[r2SCAN] SmAu₂Al₂ [P4/nmm]: second-order elastic constant C11 = 171 GPa, second-order elastic constant C12 = 64.7 GPa, second-order elastic constant C13 = 92.8 GPa, second-order elastic constant C33 = 160 GPa, second-order elastic constant C44 = 48.7 GPa, second-order elastic constant C66 = 34.0 GPa
[r2SCAN+U] CaMnSiO4(OH) [P212121]: second-order elastic constant C11 = 208 GPa, second-order elastic constant C12 = 46.2 GPa, second-order elastic constant C13 = 84.1 GPa, second-order elastic constant C22 = 178 GPa, second-order elastic constant C23 = 89.2 GPa, second-order elastic constant C33 = 226 GPa